Crystal  Symmetry  Case  Functional  Mean interatomic distance between oxygen and its 6 nearest neighbouring atoms [Å]
Ti4Zn2ON  Amm2, #38  (1,1) superlattice  r²SCAN  2.109